First-principles data

compound; symmetry; system; method; remark; bulk modulus [GPa]
Ba2SbGeAs; P21/m, #11; -; PET-OMat-S (machine-learned potential); -; 25
Ru2CoSi; F-43m; on the lattice of Fe2CoSi; HSE; doubtful; 422
Ag6ZnGa; P-6m2; -; PET-OMAD-S (machine-learned potential); -; 110
Sr3Sb2P; P-62m, #189; -; MACE-MPA-0 (machine-learned potential); -; 34